Calculated properties

compound & space group & case & functional & remark & result \\
\hline
amorphous 1:2:1 indium-gallium-zinc oxide & - & Ga atom (bonded to 4 O; 3.63 Å from the defect) at an O vacancy (charge 0; the missing O was bonded to 1 In, 2 Ga and 1 Zn; nearest metals In at 1.4 Å, Ga at 1.8 Å, Zn at 2.5 Å, Ga at 2.5 Å and Ga at 3.5 Å) & r²SCAN & such values missed their lab check; a learned potential made the glass; the sign means little, as η is near 1 & ⁷¹Ga quadrupole coupling constant (C_Q) 10.4 MHz; EFG tensor asymmetry 0.97 \\
InSr & Fdd2 & r²SCAN geometry, c < a < b setting & LAK + Boltzmann transport with a constant mean free path & the same calculation in r2SCAN missed its lab check; its Fermi surface is small, so slight doping could change this greatly; so anisotropic that a polycrystal's value can lie far from the mean & Hall carrier density at 295 K from the absolute value of the average Hall coefficient 0.522 ×10²² cm⁻³; μ$_{Hall}$/ℓ (T = 295 K, MFP ℓ in nm) 0.766 cm²/Vs \\
interstitial H in amorphous In-Zn oxide (In:Zn = 5:1) & - & 174-atom sample no. 6 & r²SCAN & a learned potential made the glass; not checked against measurements; the RPA puts such levels lower in energy & conduction band minimum minus the (+1/-1) transition level from the lowest formation energy over sites in each charge state (only the hydride included for -1) -1.44 eV \\
amorphous Al$_2$O$_3$ with 7.2 OH/nm² & - & reaction O-H* + GeCl4 → O-GeCl3* + HCl, 1.11 nm² surface unit cell & ωB97M-V//r2SCAN+rVV10 & r2SCAN+rVV10 missed its lab check on barriers; one patch of a glass that a learned potential made; the slab has a lower form & ΔE‡ relative to the separated reactants -0.62 eV \\
amorphous TiO2 with 4.1 OH per nm² & - & tricarbonyl(trimethylenemethane)ruthenium adsorbed on a full inhibitor layer of butylphosphonic acid (bound by BuPO3H2 + OH* → PC4H10O3* + H2O; 3.4 per nm²), less one molecule per cell,, 1.46 nm² cell, gas at 10 Pa & transition-state theory on r2SCAN+rVV10 & not checked against measurements; a better pose may have been missed; one patch of a glass that a learned potential made; the reference layer relaxed to a lower form; with estimated vibrations & log10 of the equilibrium fractional coverage by the intact molecule at 250 °C, ignoring reactions -9.3 \\
fcc platinum & - & substitutional Co & RPBE & - & solute local moment 2.2 μ_B; defect-induced magnetic moment change ΔM 7.1 μ_B \\
substitutional Ru on the Ta site in amorphous Ru$_{37}$Ta$_{37}$N$_{26}$ & - & mean value over the sites sampled & RPBE on r2SCAN geometries & not checked against measurements; a learned potential made the glass; only 2 sites gave a value & formation energy of the substitutional atom, bulk Ru and Ta references 2.17 eV \\
clean ruthenium (0001) surface & - & RuO4 adsorbed on a full inhibitor layer of pyridine (bound by pyridine → pyridine*; 2.5 per nm²), less one molecule per cell,, 1.57 nm² periodic slab, gas held at 10 Pa & transition-state theory on r2SCAN+rVV10 & not checked against measurements; with estimated vibrations & log10 of the equilibrium fractional coverage by the intact molecule at 250 °C, ignoring reactions 0.0 \\
the gas-phase dissociation Ir(EtCp)(cod) → Ir(cod) + EtCp & - & cod: 1,5-cyclooctadiene & ωB97M-V//ωB97X-D3(BJ) & not checked against measurements & bond dissociation energy (BDE) at 0 K 5.12 eV \\
Rh(C$_2$H$_4$)$_2$ adsorbed on Si-terminated MnP-type RhSi(011) (axes b < a < c) & - & - & RPBE//rev-vdW-DF2 & the same calculation in rev-vdW-DF2 missed its lab check & formation energy (reference species: Rh(s), CH$_4$(g), H$_2$(g)) 4.05 eV \\
CH$_2$OH(ads) → CH$_2$(ads) + OH(ads) on IrSi(011) with Si termination, axes b < a < c & - & - & RPBE//rev-vdW-DF2 & - & forward activation barrier from the adsorbed reactant 0.09 eV \\
ZnTe (zinc telluride) & F$\bar{4}$3m & γ-line for a rigid shift of 1/2[1$\bar{1}$0] on the (111) plane, shuffle-type slip, both in-plane axes elongated by 2% & PBEsol on r2SCAN geometries & not checked against measurements & unstable stacking fault energy γ$_{usf}$ with in-plane relaxation also allowed 657 mJ/m² \\
bare Cu(111) & - & RuO4 adsorbed on a full inhibitor layer of 2,2,6,6-tetramethyl-3,5-heptanedione (enol) (bound by Hthd → C11H19O2* + ½ H2; 1.3 per nm²), less one molecule per cell,, 1.48 nm² cell, gas at 10 Pa & transition-state theory on rev-vdW-DF2//r2SCAN+rVV10 & not checked against measurements; a better pose may have been missed; the inhibitors move aside, over an unknown barrier; with estimated vibrations & log10 of the equilibrium fractional coverage by the intact molecule at 250 °C, ignoring reactions 0.0 \\
excess fluorine atom in a-MoN & - & in one cell, at the highest saddle of the easiest endless path, with nearby atoms Mo 2.07, Mo 2.13, N 2.26, N 2.30, N 2.35, Mo 2.40, Mo 2.56 Å away & r²SCAN & a learned potential made the glass; no mode is imaginary here, as the unstable one also moves the host & lowest of the three normal-mode frequencies of fluorine in a rigid host 271 cm-1; intermediate of the three vibrational eigenfrequencies of the F atom in a static host 279 cm-1; F vib. freq. (highest of 3, fixed host) 554 cm-1 \\
wurtzite Al0.75Sc0.25N with Ca on 2.08% of the cation sites and Si on 2.08% of the cation sites & - & stress-free, one quasi-random Al34Sc12SiCaN48 cell & GGA-PBEsol & the same calculation in HSE06 missed its lab check & calculated electronic band gap (counting any defect levels) 3.4 eV \\
gas-phase dissociation In(C5Me5)Me2 → In(C5Me5)Me + CH3 & - & - & r2SCAN-D4//ωB97X-D3(BJ) & not checked against measurements & bond dissociation energy (BDE) at 0 K 2.14 eV \\